| crystal | space group | system | theory | result |
|---|---|---|---|---|
| Sr$_2$Zn$_6$Ga$_3$ (10-10) surface | #189 | film 20.0 angstroms in thickness | r²SCAN | density of electronic states g(E) within roughly 0.2 eV on either side of the Fermi level 0.378 states/eV per atom |
| CoOsF$_6$ (11-20) surface | #148 | film 5.2 angstroms in thickness | HISS | electron affinity (EA) 5.65 eV |
| MoSi$_5$C$_6$ | #156 | neutral missing silicon atom (site 3 of 5), 48-atom simulation cell | PBEsol | density of electronic states g(E) within roughly 0.4 eV on either side of the Fermi level 0.220 states/eV per atom |
| CuAl$_2$O$_4$ spinel | - | iridium-on-aluminum substitution, 6.25% Ir doping | r²SCAN | lattice constant a 8.109 angstrom; ⟨d⟩ from the doped site to its 6 NNs 2.012 angstrom; ΔV/V (per-atom volumes) 1.344 % |